First-principles data

orthorhombic GaLaSb2 (C222_1, no. 20)
functional: r2SCAN+rVV10
mean atomic volume: 28 Å^3/atom

trigonal Tc8N (P-3m1, no. 164)
functional: r2SCAN meta-GGA
DOS at E_F: 0.74 per eV per atom